Task: estimate the r2SCAN meta-GGA result for a CdPd3O4(110) slab [Pm-3n, no. 223] (outermost layer half a plane of CdO2, subsurface Pd).
Answer: electron work function 5.45 eV

Task: estimate the r²SCAN with HSE06 band edges result for Li replacing Mg in low-pressure Mg3BN3 (4f site at (1/3, 2/3, 0.12), at the chemical potential limit minimizing the defect formation energy) (remark: further charges may be stable).
Answer: formation energy ΔEf with the Fermi level at the center of the bandgap 1.23 eV

Task: estimate the r2SCAN meta-GGA result for a HfAu(100) slab [P4/nmm, no. 129] (outermost layer HfAu, subsurface HfAu).
Answer: surface energy per unit area 2.07 J/m2

Task: estimate the r2SCAN meta-GGA result for a single phosphorus impurity atom in Nb6Zn7 [R-3m, no. 166] (remark: it replaces Zn).
Answer: ΔH_sol at saturation 1.36 eV and solute misfit volume -2.3 Å³ per solute atom

Q: What does HSE06 hybrid DFT give for a Ti-on-Sn antisite in TiSnO3 [P21/m, no. 11]?
A: The (3-/2-) CTL above the VBM is 2.77 eV and the (3-/2-) CTL below the CBM is 0.31 eV.

Task: estimate the r2SCAN meta-GGA result for Ba3Y2Cu2PtO10 [C2/m, no. 12].
Answer: calculated smallest direct gap 1.59 eV and calculated band gap including spin-orbit coupling 1.46 eV

Task: estimate the r²SCAN+rVV10 result for the (11-20) surface of BaTaSe3 [P63/mmc] (ending in Se over BaTaSe).
Answer: electron work function 3.97 eV

Q: What does r²SCAN+rVV10 with HSE06 band edges give for ordered Cd0.8Zn0.2Te [R3m, no. 160]?
A: The p-type doping limit above the VBM is -0.38 eV and the n-type pinning energy below the conduction band minimum is -0.14 eV.